Calculated properties

According to r2SCAN+rVV10, a free-standing (101) slab of polar orthorhombic (Pca21) ZrO2 with 8 cation layers (spontaneous polarization along c, positive termination gains 1 F⁻ and negative termination has 1 O swapped for F, both per 37 Å²) (remark: not checked against measurements) has a surface energy σ (mean of both faces, relative to the crystal and free HF and H2O at 0 K) of 1.2 J/m2, an energy with respect to the bulk monoclinic (P21/c) phase and isolated HF and H2O molecules at 0 K of 386.3 meV per cation, a parent bulk phase energy with the monoclinic (P21/c) bulk set to zero of 34.8 meV per cation, a total-energy change from the pristine slab per charge pair introduced at the surfaces, with HF as reactant and H2O as product (negative = exothermic) of -4.296 eV, a vacuum level difference between the polar faces (positive minus negative) of -0.67 eV and a change in ionization potential relative to the bare film (from the bulk VBM, averaged over both surfaces) of 0.44 eV. At the HSE06 on r2SCAN+rVV10 geometries level, a free-standing (101) slab of polar orthorhombic (Pca21) Hf0.5Zr0.5O2 with 8 cation layers (polar axis along c, alternating Hf and Zr planes, 1 NH2⁻ adsorbed on the positive surface and 1 H⁺ on the negative surface per 37 Å² cell) (remark: not checked against measurements) shows a surface energy σ (mean of both faces, relative to the crystal and free NH3 at 0 K) of 1.3 J/m2, an E_form from bulk monoclinic P21/c and free molecular NH3 at 0 K of 448.2 meV per cation, a parent bulk phase energy with the monoclinic (P21/c) bulk set to zero of 66.5 meV per cation and a NH3 uptake energy of the bare film, normalised to the number of charge pairs placed on its faces (negative if favourable) of -2.143 eV. At the one-shot HSE06 on r2SCAN+rVV10 orbitals and geometries level, an isolated slab with 6 metal-atom layers built from bulk antipolar Pbca HfO2 in the (100) orientation (reference cell for hkl: 10.0 × 5.2 × 5.0 Å, O → NH substitutions per face: 2 per 26 Å²) (remark: not checked against measurements) shows a surface energy σ (mean of both faces, relative to the crystal and free NH3 and H2O at 0 K) of 2.9 J/m2, an energy with respect to the bulk monoclinic (P21/c) phase and isolated NH3 and H2O molecules at 0 K of 861.4 meV per cation, a parent bulk phase energy with the monoclinic (P21/c) bulk set to zero of 56.9 meV per cation and an energy per O-to-NH exchange on the clean film by reaction with NH3 and loss of H2O (products minus reactants) of 0.807 eV.